Calculated properties

Mg<sub>2</sub>PbSnSe<sub>4</sub> (Pmm2, #25)
functional: HSE06
cell length a: 4.035 Å
b: 5.902 Å
lattice parameter c: 8.299 Å